Calculations on alpha-dilithium oxide(111) (13.4 Å film) with vdW-DF-cx yield an ionization potential of 3.80 eV. With DFT (r2SCAN), we obtain for In3P2As(11-20) (P3m1, #156) (10.5 Å film) an ionization potential of 5.29 eV.